Simulation summary

| Compound | Symmetry | Method | Remark | ΔHf [eV per atom] |
|---|---|---|---|---|
| HfZr2SnC4 | P3m1 | LAK | doubtful: it includes the strain energy of another functional's geometry | -0.16 |